First-principles data

According to B3LYP-D4/C-PCM with no outer waters, [WF3(OH)(H2O)2](aq) (octahedral, S = 1) has a minimum W–F bond length of 1.950 Å, a largest tungsten–fluorine bond distance of 1.997 Å, a W–OH bond length of 1.915 Å, a shortest bond distance between tungsten and an aqua ligand of 2.190 Å and a greatest tungsten–oxygen bond length to an aqua ligand of 2.262 Å.